Simulation summary

B2 RhFe (space group Pm-3m), (110) slab, t_film = 12.6 Å by DFT-PBE → DOS within ~0.2 eV of EF 0.924 states/eV per atom, spin polarisation near the Fermi level -66.15 %, maximum spin magnetic moment on a single atom 3.194 μB
CuNiRu (space group I4mm), (110) slab, t_film = 9.1 Å by DFT-PBE → DOS within ~0.2 eV of EF 1.472 states/eV per atom
MnP-type IrSi (space group Pnma), (100) slab, t_film = 5.5 Å by DFT-PBE → DOS within ~0.2 eV of EF 0.905 states/eV per atom
Nb2TaC3 (space group Immm), (010) slab, t_film = 4.4 Å by WC (remark: doubtful) → DOS within ~0.2 eV of EF 0.330 states/eV per atom
alpha-NiS, (10-10) slab, t_film = 5.9 Å by DFT (LDA) → DOS within ~0.2 eV of EF 0.605 states/eV per atom
hcp Sc by DFT-PBEsol → DOS within ~0.2 eV of EF 1.912 states/eV per atom, ⟨vF⟩ 2.470 10⁵ m/s
NbTiO4 (space group Cmmm) by DFT-PBEsol → DOS within ~0.2 eV of EF 0.567 states/eV per atom
Bi4AuSn4Cu (space group C2), (100) slab, t_film = 13.2 Å by DFT-r2SCAN → DOS within ~0.2 eV of EF 0.420 states/eV per atom
HfSeTe (space group P3m1), ultrathin sheet, number of layers: 3 by DFT-PBEsol → DOS within ~0.2 eV of EF 0.227 states/eV per atom
PdFe (space group R-3m) by DFT-PBE → DOS within ~0.2 eV of EF 0.855 states/eV per atom, ⟨vF⟩ 3.913 10⁵ m/s, spin polarisation near the Fermi level -68.13 %, maximum spin magnetic moment on a single atom 2.907 μB; vs experimental value: PdFe (P4/mmm): ordered moment 2.9 μB (for Fe, neutron diffraction)
Zn2NbZr (space group Amm2), (010) slab, t_film = 7.9 Å by DFT-r2SCAN → DOS within ~0.2 eV of EF 1.008 states/eV per atom
HfZrSe2Te2 (space group P2/m), sheet, 1 layer by DFT (LDA) → DOS within ~0.2 eV of EF 0.200 states/eV per atom